r²SCAN (VASP) predicts that B on In's site at the coherent twin boundary on (111) in cubic InP (F-43m) (ortho-twin, in the 0 charge state) (remark: not checked against measurements; a relaxation didn't converge; no larger than its uncertainty) has a change in the fault energy per 1% of sites (of the In sites, estimated for a dilute random solution) of 0.1 mJ/m².